{"compound": "SrPt2InSi", "space_group": "P4/nmm", "method": "r2SCAN", "E_f [eV atom⁻¹]": -0.94}
{"compound": "intermetallic SrCa4Ag2", "space_group": "P21/m, #11", "method": "r2SCAN", "E_f [eV atom⁻¹]": -0.16}
{"compound": "IrF4 (iridium fluoride)", "space_group": "P212121, #19", "method": "r2SCAN", "E_f [eV atom⁻¹]": -1.56}
{"compound": "Ba2CePaS6 (barium cerium protactinium sulfide)", "space_group": "P21/c, #14", "method": "r2SCAN+rVV10", "E_f [eV atom⁻¹]": -2.29}
{"compound": "intermetallic Ti3Nb2Ga", "space_group": "P-3m1, #164", "method": "r2SCAN", "E_f [eV atom⁻¹]": -0.16}
{"compound": "intermetallic Zr2CuAl", "space_group": "P4/mmm, #123", "method": "r2SCAN", "E_f [eV atom⁻¹]": -0.31}
{"compound": "Nd2OsO5", "space_group": "I4/m", "method": "r2SCAN", "E_f [eV atom⁻¹]": -2.78}
{"compound": "LiClO4·H2O", "space_group": "C2/c", "method": "r2SCAN", "E_f [eV atom⁻¹]": -0.80, "expt.": "LiClO4(H2O) (phase not stated): formation enthalpy = -697.1 kJ/mol, or -0.8028 eV/atom (298 K)"}